First-principles data

At the GW (G0W0@r2SCAN) level, Cu(C4H4N2)(SCN) [P21] shows a VBM quasiparticle weight Z of 0.70 and a quasi-particle pole strength at the conduction band bottom of 0.76. At the GW (G0W0@r2SCAN) level, the lithium tantalum niobium oxide Li8TaNb7O24 [R3] shows a VBM quasiparticle weight Z of 0.75, a quasi-particle pole strength at the conduction band bottom of 0.79 and a calculated SOC-corrected band gap of 5.35 eV. At the GW (G0W0@r2SCAN) level, BaAgP [P63/mmc] shows a VBM quasiparticle weight Z of 0.76 and a quasi-particle pole strength at the conduction band bottom of 0.77. At the GW (G0W0@r2SCAN) level, BaLaCuSeS2 [Cmcm] shows a VBM quasiparticle weight Z of 0.72 and a quasi-particle pole strength at the conduction band bottom of 0.79.